{"formula": "methyl-terminated amorphous SiO2 with residual OH (2.8 Si-CH3 and 1.4 OH per nm²), a model of SiOCH", "case": "reaction OH* + BuNH2 → C4H10N* + H2O (BuNH2 = butylamine), lateral cell area: 1.45 nm²", "xc": "rev-vdW-DF2//r2SCAN+rVV10", "remark": "not checked against measurements; one patch of a glass that a learned potential made; the slab may have a lower form", "reaction energy (from the separated reactants to the adsorbed products) [eV]": -0.24, "reaction energy (from the separated reactants to the separated products) [eV]": 0.16, "desorption energy of the gaseous product [eV]": 0.40}
{"formula": "Ru(0001) surface with a 1/4 ML p(2×2) oxygen adlayer in hcp hollow sites", "case": "Cl atom (in Cl4Si2; bonded to Si, and to Ru of the surface; Cl-Si 2.21 Å, Cl-surface Ru 2.53 Å) of reacted Si2Cl6 (split into Cl4Si2 (on O and Ru) and 2 × Cl (on Ru)), θ = 0.99 nm⁻²", "xc": "RPBE ΔSCF on r2SCAN+rVV10 geometries", "remark": "its lab check passed, but had no case like this; other products may be lower", "core-level Cl 2p3/2 binding energy (from the Fermi level, calibrated to one measured line) [eV]": 198.87}
{"formula": "low-density amorphous InGaZnO4 (4.75 g/cm³) with one O atom replaced by N", "case": "charge +1, as N bonded to an O, with O bonded to Ga at 1.92 Å, In at 2.39 Å, and N bonded to Ga at 1.98 Å, Zn at 2.05 Å, In at 2.14 Å", "xc": "r²SCAN", "remark": "a learned potential made the glass", "O-N bond length [Å]": 1.553, "highest harmonic wavenumber of the defect's atoms, with the host held [cm-1]": 715, "Bader charge of that O [e]": -0.92, "Bader charge of that N [e]": -0.89}
{"formula": "gaseous AlH3(py)", "case": "name: trihydrido(pyridine)aluminium", "xc": "ωB97M-V//ωB97X-D3(BJ)", "H 1s share of the orbital emptied by vertical ionization [%]": 68, "Al 3p share of the orbital emptied by vertical ionization [%]": 24, "root-mean-square radius of the orbital emptied by vertical ionization [Å]": 1.9}
{"formula": "Heusler InZrNi2", "sg": "Fm-3m", "case": "structure optimized with r2SCAN", "xc": "LAK + Boltzmann transport with a constant mean free path", "remark": "the same calculation in r2SCAN missed its lab check; the mean Hall coefficient's sign depends on the scattering that is assumed", "ordinary weak-field Hall coefficient at 295 K (negative if electron-like) [×10⁻¹⁰ m³/C]": -0.042}
{"formula": "clean (111) surface of rhodium", "case": "Si atom (bonded to N and 3 C; one of 2 alike) of intact adsorbed SiMe3(NHSiMe3), θ = 1.01 nm⁻²", "xc": "PBEsol ΔSCF on r2SCAN+rVV10 geometries", "remark": "its lab check passed, but had no case like this; at best metastable, as a reacted form is lower", "core-level Si 2p3/2 binding energy (from the Fermi level, calibrated to one measured line) [eV]": 100.11}
{"formula": "adlayer of ScCp on Al/Sc-terminated Al3Sc(111)", "case": "simulation cell of 2.03 nm² in the surface plane", "xc": "RPBE//rev-vdW-DF2", "remark": "not checked against measurements; the surface itself rearranges; at best metastable in rev-vdW-DF2", "mean formation energy per adsorbate (4.9 per nm², against Sc(s), CH4(g) and H2(g)) [eV]": 5.86}
{"formula": "amorphous Al2O3 capped with amorphous HfO2", "case": "O atom (bonded to 1 Al at 1.80 Å and 2 Hf at 2.00 to 2.28 Å; 4.4 Å from the defect's centre; 1.4 Å into the amorphous HfO2 from the interface) at an O vacancy (charge +2; 1.0 Å into the amorphous Al2O3 from the interface) in a stack", "xc": "HSE06", "remark": "one small model of the interface; includes a wider rearrangement of the stack", "intrinsic-atomic-orbital (IAO) charge of O (ground state) [e]": -0.81}
{"formula": "diamond cubic Si", "sg": "Fd-3m", "case": "Ga on Si's site next to Zn on Si's site, charge 0, spin 1/2, about Cs symmetry", "xc": "HSE06", "remark": "probably depends on the cell's size", "net spin on all the Ga atoms [electrons]": 0.01, "net spin on all the Si atoms [electrons]": 0.89, "net spin on all the Zn atoms [electrons]": 0.10}
{"formula": "polar o-ZrO2 with 3.12% of the cations replaced by Sr and 1.56% of the O sites left vacant as compensation", "case": "0% biaxially strained (111) film, disorder represented by a single Zr31SrO63 SQS, concerted polarization flip, polar and spacer layers exchanging roles", "xc": "PBEsol", "remark": "the same calculation in r2SCAN+rVV10 missed its lab check; real films switch at far lower fields", "intrinsic coercive field from the path's steepest slope (forward) [MV/cm]": 8.8, "intrinsic coercive field from the path's steepest slope (backward) [MV/cm]": 7.3}
{"formula": "clean Pt(111) surface after uptake of 11.2 O atoms/nm²", "case": "removal of one surface atom as Pt(g), lateral cell area of 0.80 nm²", "xc": "RPBE//r2SCAN+rVV10", "remark": "not checked against measurements; a rebuilt layer, which a real surface needn't reach; an upper bound; r2SCAN+rVV10's magnetism here may be an artefact", "removal energy (at the easiest site found, with any ligands taken from the surface) [eV]": 4.73}
{"formula": "m-HfO2", "case": "point defect La_Hf, spin-polarized, total moment 2 μB at charge state +1 and 1 μB at charge state 0", "xc": "HSE06", "remark": "the same atoms are lower as another defect; such values missed their lab check", "effective phonon energy (charge +1, along the +1/0 configuration coordinate) [meV]": 30, "relaxation energy (charge 0, from the geometry of charge +1) [eV]": 1.48, "Huang Rhys factor (charge 0, from the geometry of charge +1)": 41, "effective phonon energy (charge 0, along the +1/0 configuration coordinate) [meV]": 32, "emission width at 0 K (electron capture at charge +1) [eV]": 0.63}